First-principles data

1. fluorinated bixbyite In2O3(111) with a bridging fluorine density of 3.4 × 10¹⁴ cm⁻², F atom (in F5Mo; bonded to Mo, and to In of the surface; F-Mo 2.08 Å, F-surface In 2.12 Å) of reacted MoF6 (split into F5MoO (with O from the slab, on In) and F (on In)), areal coverage of 0.56 per square nanometer: r2SCAN on r2SCAN+rVV10 geometries (remark: other products may be lower) F Bader charge (ground state) -0.74 e, atoms-in-molecules (AIM) charge on F with the core vacancy present and its charge counted -0.01 e, screening electrons gained by the adsorbate with the core hole (Bader count, which overstates charge transfer) 0.30
2. silicon (100) surface (2×1) whose dimers each carry one hydrogen atom and one OH group, with all the groups on the same side of the row, O atom (in a molecule with no bond to the surface; bonded to C and Si; accepting 2 H bonds from O) of intact adsorbed SiMe3(OEt), areal coverage of 0.85 per square nanometer: r2SCAN on r2SCAN+rVV10 geometries (remark: the surface is metastable, as it has a lower form) O Bader charge (ground state) -1.39 e, atoms-in-molecules (AIM) charge on O with the core vacancy present and its charge counted -0.81 e, screening electrons gained by the adsorbate with the core hole (Bader count, which overstates charge transfer) 0.10
3. amorphous Ga-Zn oxide (Ga:Zn = 2:1), O atom (of a hydroxyl; neighbours Ga at 1.87 Å (which has 5 O), Ga at 1.98 Å (5 O); H at 0.980 Å; 0.98 Å from the defect) at interstitial H (charge +1; as a hydroxyl; nearest metals Ga at 2.4 Å, Zn at 2.5 Å, Ga at 2.6 Å, Ga at 3.0 Å and Ga at 3.1 Å), 1 eV broadening, energy scale calibrated to ZnO's measured peak: r2SCAN with half a core hole (remark: not checked against measurements; a learned potential made the glass) oxygen K-edge photoabsorption cross section at peak 1 of 3 0.81 Mb, σ_peak (O K-edge, 2nd of 3 peaks) 1.61 Mb, photoabsorption cross-section σ at the 3rd of 3 O K-edge peaks 0.63 Mb
4. initially bare β-Si3N4(10-10), then modified (added HF: 0.8 per nm²), recoil ejection of H from the surface, 4.832 eV primary knock-on atom H, 1.33 Å deeper than the outermost atom, 1 H–N bond to the slab, directed along the normal toward vacuum, 1.32 nm² cell, 0 K, one simulation: r2SCAN molecular dynamics kinetic energy of H along the surface normal at t = 1.9 fs 2.95 eV, kinetic energy of H along the surface normal at t = 4.7 fs 0.62 eV, kinetic energy of H along the surface normal at t = 12.92 fs 0.14 eV, kinetic energy of H along the surface normal at t = 22.79 fs 0.13 eV
5. clean monoclinic HfO2(-111) surface, Cl atom (bonded to Cl) of intact adsorbed Cl2, areal coverage of 0.76 per square nanometer: r2SCAN on r2SCAN+rVV10 geometries (remark: at best metastable, as a reacted form is lower; less sure, as electrons probably drifted into a level that the hole pulls down) atoms-in-molecules (AIM) charge on Cl with the core vacancy present and its charge counted 0.30 e, screening electrons gained by the adsorbate with the core hole (Bader count, which overstates charge transfer) 0.57
6. monoclinic ZrO2 (P21/c), Ge-C pair (Ge_Zr–C_O), charge +1, spin 1/2, on the O site with 4 Zr at a mean 2.21 Å, about C1 symmetry, nucleus: Zr with 7 O at 2.01 to 2.43 Å, 3.39 Å from the atom with the most spin: r2SCAN on HSE06 geometries (remark: this charge is never the stable one; the isotropic part is numerically unsure by about 3 MHz; the isotropic part lacks core polarization; in a test radical the isotropic part was over 25% off the all-electron value) isotropic ⁹¹Zr HFCC -5.85 MHz
7. amorphous-phase GeS2, reaction Ge-S + H2 → Ge-H + H-S of one molecule with one Ge-S bond, scissile bond of 2.14 Å chosen to give a low-energy product, attacked Ge center 3-fold coordinated by S, departing S 2-fold by Ge with a bond angle of 104°: rev-vdW-DF2 on r2SCAN+rVV10 geometries (remark: not checked against measurements; a learned potential made the glass) relative energy ΔE of the reactant complex (free gas + empty glass = 0) -0.11 eV
8. wurtzite GaN with Be on 4.17% of the cation sites and Zr on 4.17% of the cation sites, stress-free, one quasi-random Ga44Be2Zr2N48 cell: r2SCAN+rVV10 (Z*11 + Z*22)/2 of Ga, mean, with axis 3 along c 2.64 e, mean Z*∥(Ga), parallel to c 2.78 e, (Z*11 + Z*22)/2 of Be, mean, with axis 3 along c 1.88 e, mean Z*∥(Be), parallel to c 1.95 e, (Z*11 + Z*22)/2 of Zr, mean, with axis 3 along c 3.71 e, mean Z*∥(Zr), parallel to c 4.19 e
9. α-Al2O3 (R-3c), vacancy-Ga pair (V_Al–Ga_Al), charge -1, spin 1, about C1 symmetry, nucleus: O with 4 Al at 1.86 to 2.04 Å, 9.21 Å from the atom with the most spin: HSE Fermi contact hyperfine coupling a_iso of ¹⁷O -8.94 MHz, ¹⁷O anisotropic HFCC A_aniso (A∥ = A_iso + 2A_aniso) -9.84 MHz, ¹⁷O nuclear quadrupole coupling e²Qq/h -0.97 MHz, η 0.86, Voronoi spin population of the atom 0.111 electrons, s-projected spin magnetization within the atom's PAW sphere 0.003 electrons
10. AlN(10-10) with one NH2 on each surface Al atom and one H on each surface N atom, C atom (in C5H5Mg; bonded to H and 2 C; one of 2 alike) of the adsorbed product of the step N-H* + MgCp2 → N-Mg(C5H5)* + CpH, areal coverage of 1.08 per square nanometer: r2SCAN+rVV10 (remark: the product may have lower forms) bond length d(C-H) 1.08 Å, C-C bond distance 1.41 Å, height along the surface normal, measured from the adsorbate-free slab's topmost heavy atom 2.9 Å
11. hydroxylated (010) surface of β-Ga2O3 with OH densities of 5.8 nm⁻² (terminal) and 5.8 nm⁻² (bridging), Cl atom (in Cl3Zr; bonded to Zr; accepting an H bond from O) of the adsorbed product of the step O-H* + ZrCl4 → O-ZrCl3* + HCl, areal coverage of 0.73 per square nanometer: PBEsol ΔSCF on r2SCAN+rVV10 geometries (remark: not checked against measurements; the product may have lower forms) Cl 2p3/2 core-level shift (CLS) from the line of Cl bound to Zr in gas-phase ZrCl4 -2.17 eV
12. cubic BN (F-43m) with Be on 6.25% of the B sites (5.3×10²¹ cm⁻³), periodic array of neutral dopants, at the undoped r2SCAN lattice, no spin-orbit coupling: r²SCAN (remark: the same calculation in HSE06 missed its lab check) calculated doped-minus-undoped band gap difference using the host-like band edges 0.009 eV